First-principles data

[r2SCAN on r2SCAN+rVV10 geometries] the 180° domain wall on (010) in polar orthorhombic (Pca21) Hf0.964Si0.036O2, with the tetragonal pattern reversed and the polar layers in register, which is locally Pbca, one random arrangement of 168 sites (remark: not checked against measurements; a lower form on the path isn't counted): wall energy = -3 mJ/m²
[r2SCAN+rVV10] (100) 180° domain wall in orthorhombic Pca21 Zr0.75Hf0.25O2, with the tetragonal pattern reversed and the polar layers in register, cations ordered with one Hf in each 12-atom cell (remark: not checked against measurements; the functionals may have ended in unlike forms of the wall): wall energy = 233.8 mJ/m²
[RPA@r2SCAN on r2SCAN+rVV10 geometries] (10-10) 180° domain wall in wurtzite CuI, zigzag-oriented inversion boundary, IDB* structure (remark: not checked against measurements; the functionals may have ended in unlike forms of the wall; a lower form on the path isn't counted; in a short cell, with convergence untested): wall energy = 57 mJ/m²
[r2SCAN on r2SCAN+rVV10 geometries] (11-20) 180° domain wall in wurtzite Al0.750Lu0.250N, armchair inversion domain boundary, single random configuration of 240 sites (remark: not checked against measurements): wall energy = 254 mJ/m², mean barrier for the wall to move one step, held flat = 198 mJ/m²
[HSE06 on r2SCAN+rVV10 geometries] (010) 180° domain wall in orthorhombic Pca21 Zr0.875Ce0.125O2, inverted tetragonal order, polar layers lined up across the wall, wall region of Pbca type, single disorder realization, 168 sites (remark: not checked against measurements): wall energy = 0 mJ/m²
[LDA on r2SCAN+rVV10 geometries] the 180° domain wall on (11-20) in R3c LiNbO3, the Y wall (remark: not checked against measurements): wall energy = 124.1 mJ/m², barrier for the whole wall to move one step = 34.4 mJ/m²